DFT results

formula & symmetry & case & method & result \\
\hline
4H-SiC & P63mc & F on C's site next to P on Si's site, 4H polytype, charge +2, on the C site with 4 Si at 1.89 Å and the Si site with 4 C at 1.89 to 1.90 Å, atom: P with 3 C at 1.83 to 1.87 Å, part of the defect & r²SCAN & P Bader charge q (ground state) 1.37 e \\
zinc-blende InP & F-43m & interstitial P, charge +1, atom: P with 2 P at 2.22 Å and 1 In at 2.46 Å, part of the defect & r²SCAN & P Bader charge q (ground state) -0.28 e; change in P Bader charge relative to the perfect crystal 0.54 e \\
germanium & Fd$\bar{3}$m & P_Ge at the (111) intrinsic stacking fault, q = 0, including its carrier, as in heavily doped material & r²SCAN (VASP) & Bader charge of P at the site nearest the fault plane -0.6 e; minimum P–Ge separation for the site nearest the fault plane 2.428 Å; distance of the P atom from its nominal position when occupying the site nearest the fault plane 0.01 Å; Bader charge on P in the bulk-like region far from the fault -0.6 e; shortest P–Ge bond length far from the fault 2.431 Å; distance of the P atom from its ideal site in the bulk-like region far from the fault 0.00 Å \\